DFT results

silicon carbide (SiC) [F$\bar{4}$3m], Al_Si at the Si core of the Lomer edge dislocation, Burgers vector 1/2⟨110⟩, line along ⟨110⟩, glide plane (001), core structure: 5/7 ring, one defect per 12.3 Å of line by HSE06 on r2SCAN geometries (remark: the same calculation in r2SCAN missed its lab check in Si; the crystal between the cell's cores is strongly sheared) -> binding energy to the dislocation (positive if they attract, Fermi level 0.34 eV above the valence band) 0.74 eV, binding energy to the dislocation (positive if they attract, Fermi level 2.18 eV above the valence band) 0.73 eV